Calculated properties

Q: What does r2SCAN give for Sr3LiAs2H [Pnma] (at 300 K)?
A: The phononic part of the thermal conductivity for heat flow along the crystallographic a axis is 2.4 W/mK, the κ_lat (b axis) is 2.9 W/mK and the c-axis phonon thermal conductivity k_ph is 1.6 W/mK.

Q: What does r2SCAN give for tin(IV) fluoride [I41/amd]?
A: The strongest IR peak position is 499 1/cm, the absolute infrared intensity of the most intense band is 538 km/mol, the total infrared absorption intensity is 1178 km/mol and the highest polar LO phonon frequency is 597 1/cm.